Calculated properties

Calculations on Ga2ZnMn5 (space group No. 139) with HSE12 yield a net magnetization of 2.3 μ_B/atom.
With r2SCAN+rVV10, we obtain for germanium substituting for phosphorus in CaPS3 (space group No. 14) (sublattice concentration 1/8) a net spin magnetization integrated over the cell of 1 Bohr magnetons and a largest local magnetic moment (spin contribution) of 0.099 Bohr magnetons.
With r²SCAN, we obtain for ordered Cd0.2Zn0.8O (100) (space group No. 82) (t_film = 14.7 Å) a conduction band minimum below the vacuum level of 5.0 eV.
With r²SCAN, we obtain for AlAu2Ca2 (100) (space group No. 15) (t_film = 19.7 Å) a surface formation energy of 0.7 J/m2.
With PBEsol+SOC, we obtain for Ga substituting for Al (site 1 of 3) in Pt2NiAl3 (space group R3m) (1 in 12) a D(E) averaged from about 0.4 eV below to about 0.4 eV above EF of 0.515 states/eV per atom.
With LDA, we obtain for AlCuAg2Sc4 (11-20) (space group No. 166) (t_film = 11.8 Å) a D(E) averaged from about 0.2 eV below to about 0.2 eV above EF of 1.008 states/eV per atom.
With MACE-MPA-0 (machine-learned potential), we obtain for Ag2Cu6Rh (space group No. 44) an average volume per atom of 14 Å³ per atom.
With GGA-PBEsol, we obtain for SnSi6Ge5 (space group No. 1) (remark: doubtful: the gap is so narrow that the bands may be inverted) an electron effective mass of 0.11 m_e.